Mg$_{32}$V$_{7}$MoO$_{40}$ in P4/m by r²SCAN+U → enthalpy of formation -2.81 eV/atom